DFT results

* Hf15Ti16CoAl16 (space group P-3m1), temperature: 300: PET-OMat, anharmonic (SCPH), on a structure that the potential relaxed and DFT didn't lowest static frequency in the superlattice at 300 K by SCPH in a learned potential 32 cm⁻¹, static frequency of the softest mode that doubles the cell at 300 K by SCPH in a learned potential 36 cm⁻¹, anharmonicity σ, with zero-point motion, at 300 K by SCPH in a learned potential 0.19, vibrational free energy at 300 K by SCPH in a learned potential -13.5 meV per atom, anharmonicity σ, without zero-point motion, at 300 K by SCPH in a learned potential 0.18
* alpha-Zn$_{2}$SiO$_{4}$, temperature: 300: PET-OMAD, anharmonic (SCPH), on a structure that the potential relaxed and DFT didn't lowest static frequency in the superlattice at 300 K by SCPH in a learned potential 61 cm⁻¹, static frequency of the softest mode that doubles the cell at 300 K by SCPH in a learned potential 72 cm⁻¹, anharmonicity σ, with zero-point motion, at 300 K by SCPH in a learned potential 0.22, vibrational free energy at 300 K by SCPH in a learned potential 48.6 meV per atom, anharmonicity σ, without zero-point motion, at 300 K by SCPH in a learned potential 0.20
* Ti3GeN2 (space group P63/mmc), temperature: 300: PET-MAD, anharmonic (SCPH), on a structure that the potential relaxed and DFT didn't lowest static frequency in the superlattice at 300 K by SCPH in a learned potential 45 cm⁻¹, static frequency of the softest mode that doubles the cell at 300 K by SCPH in a learned potential 45 cm⁻¹, anharmonicity σ, with zero-point motion, at 300 K by SCPH in a learned potential 0.18, vibrational free energy at 300 K by SCPH in a learned potential 34.4 meV per atom, temperature from which it is stable by SCPH in a learned potential 0.0 K, anharmonicity σ, without zero-point motion, at 300 K by SCPH in a learned potential 0.17